Calculated properties

r²SCAN+rVV10 gives an inhibitor layer of isopropanol (bound by iPrOH + OH* → C3H7O* + H2O) on a-Al<sub>2</sub>O<sub>3</sub> (7.2 OH/nm²) (A = 1.11 nm², θ = 0.9 molecules nm⁻²) (remark: one patch of a glass that a learned potential made; the slab has a lower form) a mean interatomic distance of the O-Al bonds to the surface of 1.86 Å, a mean Q<sub>Bader</sub> of a molecule's largest adsorbed fragment of -0.87 e and a change in cell dipole moment relative to the uninhibited surface, positive with the positive end outward of 0.09 e Å.